Formula  Symmetry  Theory  Remark  Total magnetic moment per atom [μB per atom]
Sb2As2Te3  P-3m1  r2SCAN+rVV10  -  0.00
Tc3Pd4  P63/m  r2SCAN  -  0.00
orthorhombic AlIrO4  No. 65  HSE06  -  0.00
tetragonal Rb2Li2Cu2SeS2  No. 119  rev-vdW-DF2  -  0.00
trigonal Sr2NdN2Cl  No. 164  vdW-DF-cx  4f moments left out  0.00
CsSc9Ir8Pt4Al5Te2  Pmmm  r2SCAN  -  0.00
Na3Mg2Nb9Ru2  P4/mmm  r2SCAN  -  0.00
hexagonal La3Y2Pt3  No. 193  r2SCAN  -  0.00
mitrofanovite Pt3Te4  -  r2SCAN+rVV10  -  0.00
orthorhombic silicon monoselenide  No. 36  vdW-DF-cx  -  0.00
YAG (YAG)  No. 230  SCAN  -  0.00
tetragonal AcCuSb2  No. 139  PBEsol  -  0.00